First-principles data

Formula; Case; Method; Remark; Highest occupied state relative to that of the polar Pca2_1 film (anion alignment) [eV]; CBM relative to the polar Pca21 film's CBM, anion-aligned [eV]
tetragonal P42/nmc ZrO2 with Ga substituting 6.25% of the cation sites and charge-compensating vacancies on 1.56% of the O sites; in-plane lattice fixed to the polar phase's (111) plane at 0% biaxial strain, most stable orientation of this phase, one Zr30Ga2O63 special quasirandom structure; HSE06 on r²SCAN+rVV10 geometries; not checked against measurements; -0.16; 0.21
tetragonal P42/nmc HfO2 with Er substituting 6.25% of the cation sites and charge-compensating vacancies on 1.56% of the O sites; in-plane lattice fixed to the polar phase's (111) plane at 0% biaxial strain, most stable orientation of this phase, one Hf30Er2O63 special quasirandom structure; HSE06 on r²SCAN+rVV10 geometries; "not checked against measurements; the tetragonal cell is distorted, and is tetragonal only on average; 4f levels left out"; -0.08; 1.13
aluminum-doped ZrO2, monoclinic P21/c polymorph, 12.5% cation-site substitution, 3.12% of O sites vacant as compensation; in-plane lattice fixed to the polar phase's (001) plane at -2% biaxial strain, most stable orientation of this phase, one Zr28Al4O62 special quasirandom structure; HSE06 on r²SCAN+rVV10 geometries; "not checked against measurements; the polar phase is strongly distorted"; -0.17; -0.20
antipolar orthorhombic (Pbca) ZrO2; clamped to the polar phase's (011) plane at -3% biaxial strain, in its own lowest orientation; HSE06 on r²SCAN+rVV10 geometries; not checked against measurements; -0.11; -0.18
Hf0.5Zr0.5O2 in the tetragonal P42/nmc phase with 6.25% tin substitution on the cation sublattice; in-plane lattice fixed to the polar phase's (111) plane at -2% biaxial strain, most stable orientation of this phase, one Hf15Zr15Sn2O64 special quasirandom structure; HSE06 on r²SCAN+rVV10 geometries; "not checked against measurements; the tetragonal cell is distorted, and is tetragonal only on average"; -0.11; -0.06
HfO2 in the tetragonal P42/nmc phase with 12.5% titanium substitution on the cation sublattice; in-plane lattice fixed to the polar phase's (001) plane at -2% biaxial strain, most stable orientation of this phase, one Hf28Ti4O64 special quasirandom structure; HSE06 on r²SCAN+rVV10 geometries; "not checked against measurements; the tetragonal cell is distorted, and is tetragonal only on average"; -0.19; 0.19
polar orthorhombic (Pca21) ZrO2 with La on 6.25% of the cation sites and compensating vacancies on 1.56% of the O sites; in-plane lattice fixed to the polar phase's (001) plane at +3% biaxial strain, most stable orientation of this phase, one Zr30La2O63 special quasirandom structure; HSE06 on r²SCAN+rVV10 geometries; not checked against measurements; -0.02; 0.09
tetragonal P42/nmc ZrO2 with Er substituting 6.25% of the cation sites and charge-compensating vacancies on 1.56% of the O sites; in-plane lattice fixed to the polar phase's (111) plane at -2% biaxial strain, most stable orientation of this phase, one Zr30Er2O63 special quasirandom structure; HSE06 on r²SCAN+rVV10 geometries; "not checked against measurements; 4f levels left out"; -0.12; 0.74